Formula, Case, Functional, Remark, Result
Fm-3m Au (100) grown on I-42m Cu2CdSnS4 (001), -, r²SCAN+rVV10, -, minimum interfacial distance 2.67 Å; interface dipole (ID) 0.55 eV
B substituting for Si at the Si(001)/SiO2 interface (dimer-containing model), sheet concentration of 1.69×10¹⁴ atoms/cm², HSE, includes band bending; an idealized interface; this method failed its lab check, "ΔV_dopant (electron energy, SiO2 − Si) 0.63 eV"
"I-42d AgInS2 (101) with an I-42d MgGeAs2 (101) overlayer, fit 2", -, r²SCAN+rVV10 with dielectric-dependent hybrid r²SCAN band edges, this method missed its lab check, barrier height for holes going from MgGeAs2 to AgInS2 0.74 eV; barrier height for electrons going from AgInS2 to MgGeAs2 0.67 eV
Pnma LaLuO3 (100) grown on Fm-3m AgBr (110), -, r²SCAN+rVV10, -, ideal work of separation 1.19 J m-2; minimum interfacial distance 2.15 Å; interface dipole (ID) -0.86 eV
"F-43m InP (110) grown on P-4m2 InGaP2 (100) [zincblende (110)], fit 3", -, r²SCAN+rVV10, -, work of separation W_sep 1.03 J m-2; minimum distance across the interface 2.21 Å; interfacial dipole step Δ_dip -0.30 eV
Pm-3m HoMg (110) grown on Pnnm RuAs2 (010), -, r²SCAN+rVV10, -, minimum interfacial distance 2.56 Å; interface dipole (ID) -1.19 eV
P-3m1 Ho2O2Se (01-11) covered by Fm-3m YSe (100), -, r²SCAN+rVV10 with HSE06 band edges, this method failed a lab check: a barrier's change between two metals on one substrate; 4f levels left out, barrier height ΦBn 0.44 eV; barrier height ΦBp 2.53 eV
"Hg0.4375Mg0.5625Se/MgS0.0625Se0.9375, (001) orientation, at the in-plane lattice constant of InP", -, HSE06 + SOC, -, barrier height for electrons going from Hg0.4375Mg0.5625Se to MgS0.0625Se0.9375 1.236 eV; barrier height for holes going from Hg0.4375Mg0.5625Se to MgS0.0625Se0.9375 0.773 eV; calculated Eg(Hg0.4375Mg0.5625Se) 1.535 eV; calculated Eg(MgS0.0625Se0.9375) 3.544 eV
P4mm BaTiO3 (100) (distorted by relaxation) grown on Pnma SrRuO3 (010), -, r²SCAN+rVV10, carriers leaked into the film; an idealized interface; this method failed its lab check, inverse interfacial capacitance density at fixed ionic positions 3.2 m²/F; added EOT (electronic response only) 1.1 Å
PdCu3/InAlAs2 (001) Schottky contact, -, r²SCAN, -, interface energy E_int 0.67 J m-2
Rh (111)–MgGa2O4 (001) interface, -, r²SCAN+rVV10, this method failed a lab check: a work of adhesion's change between two substrates, ideal work of separation 1.11 J m-2; work of adhesion (lesser of the work of separation and twice the metal surface energy) 1.11 J m-2; equilibrium wetting angle θeq 126 deg
I4/mmm MoSi2 (001) grown on F-43m GaP (110), -, r²SCAN+rVV10, this method failed a lab check: work of separation, ideal work of separation 1.68 J m-2